First-principles data

optB88-vdW gives the (11-20) Ag2Cu4Al surface in R3m, #160 (thickness t = 5.5 Å) an electron work function of 4.13 eV.
r²SCAN+rVV10 gives a 2D sheet of WReO6 in Amm2, #38 (2L) (remark: doubtful) an electron work function of 5.91 eV.
HSE06 hybrid DFT gives the (100) Pt4Ni5 surface in I4/mmm, #139 (thickness t = 3.9 Å) (remark: doubtful: the cells may be in different spin or electronic states, so their differences needn't come from the stated change) an electron work function of 4.23 eV.
DFT-LDA gives the (010) YIr2B2 surface in Fddd, #70 (thickness t = 9.2 Å) an electron work function of 4.55 eV.
DFT (PBEsol) predicts that the (11-20) KNaTeBr6 surface in P312, #149 (thickness t = 3.7 Å) has an electron work function of 6.06 eV.
DFT (PBEsol) gives the (10-10) Ru5Ni surface in R32, #155 (thickness t = 6.6 Å) an electron work function of 4.56 eV.
DFT (PBEsol) gives the (110) Ba5Mg surface in P4/mmm, #123 (thickness t = 6.1 Å) an electron work function of 2.42 eV.
DFT (PBEsol) gives the (001) Pt3Ge2Si2 surface in C2/m, #12 (thickness t = 5.0 Å) an electron work function of 4.78 eV.
r2SCAN meta-GGA gives the (100) Ti3GaC surface in P4/mbm, #127 (thickness t = 8.7 Å) an electron work function of 2.56 eV.
HSE06 hybrid DFT predicts that the (111) RhPt3 surface in Pm-3m, #221 (thickness t = 9.0 Å) has an electron work function of 5.68 eV.
r2SCAN meta-GGA gives a (10-10)-cut slab of BaCa3Pd (slab thickness of about 14 Å, indexed in the ordered cell, Ba atoms nearest the surface replaced with Sr) an electron work function of 2.73 eV.
DFT (PBEsol) gives a (11-20)-cut slab of LaScNi2Si2 (slab thickness of about 8 Å, indexed in the ordered cell, La atoms nearest the surface replaced with Ce) an electron work function of 3.94 eV.
DFT (PBEsol) gives the (11-20) WMo2CrN4 surface in P-6m2, #187 (thickness t = 5.6 Å) an electron work function of 4.39 eV.
DFT (PBEsol) predicts that the (001) surface of Mn2Co in I41/amd (5.2 Å film) (remark: not the ground state; doubtful: the cells may be in different spin or electronic states, so their differences needn't come from the stated change) has an electron work function of 4.69 eV.
HSE06 hybrid DFT predicts that the (110) surface of Zr5Fe4Co in P4/mmm (4.4 Å film) has an electron work function of 3.87 eV.
r²SCAN+rVV10 predicts that the (010) PtPd2Cu surface in Cmcm, #63 (thickness t = 7.7 Å) has an electron work function of 5.23 eV.
r²SCAN+rVV10 gives the (10-10) Sc2Ni3Si surface in P63/mmc, #194 (thickness t = 4.3 Å) an electron work function of 3.62 eV.
DFT-LDA predicts that a (10-10)-cut slab of Ca2MgIn6 (slab thickness of about 11 Å, indexed in the ordered cell, In atoms nearest the surface replaced with Tl) has an electron work function of 3.71 eV.
r2SCAN meta-GGA predicts that the (110) surface of Ta5Rh4Pt in P4/mmm (6.0 Å film) has an electron work function of 4.50 eV.
TASK predicts that a (10-10)-cut slab of SnAs (tin arsenide) (about 10 Å thick, with gold in place of the outermost arsenic) has an electron work function of 3.93 eV.
rev-vdW-DF2 predicts that the (001) Sc3Au2Ga4 surface in C2/m, #12 (thickness t = 7.3 Å) has an electron work function of 4.31 eV.
DFT (PBEsol) gives the (101) Nb2Co surface in I4/mcm, #140 (thickness t = 5.7 Å) an electron work function of 4.22 eV.
optPBE-vdW gives the (100) surface of YIr3 in C2/m (4.3 Å film) an electron work function of 4.51 eV.
HSE06 hybrid DFT gives antimony at the selenium position (Sb(Se)) (site 4 of 6) in a sheet of PdZrWSe6 (sublattice concentration 1/18) (remark: doubtful: the cell isn't fully relaxed) an electron work function of 5.48 eV.